Simulation summary

1. orthorhombic K1 N3 Si2 [#36], T = 300 K: r²SCAN percentage ratio of third-order to harmonic forces under classical thermal sampling 12, 100 × τ_4ph⁻¹/τ_total⁻¹ for heat-carrying modes 3, Wigner coherence term as a percentage of total κL 1